First-principles data

optB88-vdW run on pyrite-type palladium diselenide, neutral point defect Se_i, supercell size: 24 atoms finished: electronic density of states near the Fermi level (within about 0.4 eV) = 0.487 states/eV per atom
PBEsol+D3(BJ) run on InGaSe2 (space group P3m1), Sn substituting for Ga (site 2 of 4), 25% Sn finished: calculated ε(lowest unoccupied) − ε(highest occupied) = 0.000 eV
DFT (PBEsol) run on ordered In0.25Ga0.25Al0.5N (space group Cm, no. 8), neutral point defect V_Ga (site 1 of 2), vs. pure elements, 32 atoms/cell finished: ΔEf = 7.43 eV
DFT (PBEsol) run on ordered Hg0.5Zn0.5S(11-20) surface (space group R3m, no. 160), 4.0 Å slab finished: ionization potential (IP) = 5.89 eV